Computed values

The (111) surface of MgCuSn in F-43m (ending in Sn over Cu and, on the other side, ending in Mg over Cu) was studied in DFT-r2SCAN, where its averaged surface energy E_surf equals 0.98 J/m2 and its directionally averaged mean tensile surface stress f equals -0.9 N/m. A (001) slab of tetragonal MnFeAs in P4/nmm (top layer Mn, then As) was studied in DFT-r2SCAN, where its averaged surface energy E_surf equals 0.87 J/m2 and its directionally averaged mean tensile surface stress f equals 0.9 N/m. A (001) slab of U2W3Si4 in P2_1/c (top layer W, then U and, on the other side, top layer U, then 2 Si) was studied in DFT-r2SCAN, where its averaged surface energy E_surf equals 2.12 J/m2 and its directionally averaged mean tensile surface stress f equals 2.5 N/m. A (0001) slab of MnRuAs in P-62m (top layer Ru3As2, then Mn3As and, on the other side, top layer Mn3As, then Ru3As2) was studied in DFT-r2SCAN, where its averaged surface energy E_surf equals 1.64 J/m2 and its directionally averaged mean tensile surface stress f equals -0.7 N/m. A (211) slab of Ca3Ni4In4 in I-43m (top layer Ca (out of CaNiIn), then In and, on the other side, top layer NiIn (out of CaNiIn), then 2 Ni) was studied in DFT-r2SCAN, where its averaged surface energy E_surf equals 1.05 J/m2 and its directionally averaged mean tensile surface stress f equals 1.1 N/m. A (10-11) slab of YPt2B in P6_222 (top layer Y, then YPt and, on the other side, top layer YPt, then Pt) was studied in DFT-r2SCAN, where its averaged surface energy E_surf equals 1.85 J/m2 and its directionally averaged mean tensile surface stress f equals 1.6 N/m. Within DFT-r2SCAN, the (10-10) surface of FeNb3S6 in P6322 (ending in Nb2S4 over FeNb2S4 and, on the other side, ending in FeNb2S4 over FeNb2S4) is found to have an averaged surface energy E_surf of 1.42 J/m2 and a directionally averaged mean tensile surface stress f of 0.1 N/m. A (100) slab of Ni2CuZn3 in P4/mmm (top layer Ni2Cu, then 3 Zn and, on the other side, top layer 3 Zn, then Ni2Cu) was studied in DFT-r2SCAN, where its averaged surface energy E_surf equals 1.92 J/m2 and its directionally averaged mean tensile surface stress f equals 1.2 N/m.